Calculated properties

MnPdAl2 in P4/mmm
functional: optB86b-vdW+SOC
density of states within about 0.2 eV of the Fermi energy: 0.452 states/eV per atom
largest local spin magnetic moment μ$_{spin}$: 2.045 μ_B
highest atom-resolved orbital moment m$_{L}$ in absolute value: 0.023 μ_B

Mn2CoSb in F-43m, (110) surface, 6.3 Å film
functional: HSE03
density of states within about 0.2 eV of the Fermi energy: 0.245 states/eV per atom
degree of spin polarisation around E$_{F}$: 16.63 %
largest local spin magnetic moment μ$_{spin}$: 4.210 μ_B

(110)-oriented Mo$_{4}$TaW$_{5}$ surface in P4/mmm, 8.9 Å thick
functional: GGA-PBEsol
density of states within about 0.2 eV of the Fermi energy: 0.802 states/eV per atom

CuSb$_{2}$U in P4/nmm
functional: rVV10
density of states within about 0.2 eV of the Fermi energy: 1.299 states/eV per atom
degree of spin polarisation around E$_{F}$: 78.18 %
largest local spin magnetic moment μ$_{spin}$: 2.144 μ_B

(11-20)-oriented Ir$_{3}$Pt surface in R-3m, 5.5 Å thick
functional: LDA
density of states within about 0.2 eV of the Fermi energy: 1.621 states/eV per atom

(100)-oriented AlBTa surface in Cmcm, 9.9 Å thick
functional: HISS
density of states within about 0.2 eV of the Fermi energy: 0.420 states/eV per atom

(100)-oriented Sb$_{5}$ScY$_{4}$ surface in I4/m, 19.1 Å thick
functional: r²SCAN
density of states within about 0.2 eV of the Fermi energy: 0.085 states/eV per atom

(100)-oriented AsS$_{2}$Y$_{3}$ surface in Immm, 7.9 Å thick
functional: rev-vdW-DF2
density of states within about 0.2 eV of the Fermi energy: 0.538 states/eV per atom

Ba$_{2}$Bi$_{2}$In$_{2}$P in C2/m
functional: GGA-PBEsol
density of states within about 0.2 eV of the Fermi energy: 0.282 states/eV per atom
Voigt–Reuss–Hill shear modulus: 16.78 GPa
Hill-averaged Young's modulus: 43.25 GPa
Poisson's ratio ν$_{H}$ in the Hill approximation: 0.289
longitudinal acoustic velocity (polycrystalline average): 2.828 km s⁻¹
polycrystalline transverse sound velocity: 1.542 km s⁻¹

(100)-oriented LaSi$_{4}$Sr surface in I-4m2, 6.6 Å thick
functional: r2SCAN+SOC
density of states within about 0.2 eV of the Fermi energy: 0.390 states/eV per atom

RhTa in P4/nmm
functional: GGA-PBEsol
density of states within about 0.2 eV of the Fermi energy: 0.858 states/eV per atom

(11-20)-oriented BaGa$_{2}$Ir surface in R-3m, 12.8 Å thick
functional: HISS
density of states within about 0.2 eV of the Fermi energy: 0.420 states/eV per atom

vanadium dioxide(R), (110) face, 9.6 Å thick
functional: GGA-PBEsol
density of states within about 0.2 eV of the Fermi energy: 0.384 states/eV per atom
degree of spin polarisation around E$_{F}$: 79.34 %
largest local spin magnetic moment μ$_{spin}$: 1.266 μ_B

B$_{2}$Ni$_{3}$Pt$_{2}$ in C2/m
functional: OFR2
density of states within about 0.2 eV of the Fermi energy: 0.482 states/eV per atom

(110)-oriented CoNi$_{2}$Zn surface in P4/mmm, 7.1 Å thick
functional: GGA-PBEsol
density of states within about 0.2 eV of the Fermi energy: 0.976 states/eV per atom
degree of spin polarisation around E$_{F}$: -59.36 %
largest local spin magnetic moment μ$_{spin}$: 1.856 μ_B

Hf5C4N in I4/m, (110) surface, 10.3 Å film
functional: r2SCAN+SOC
density of states within about 0.2 eV of the Fermi energy: 0.144 states/eV per atom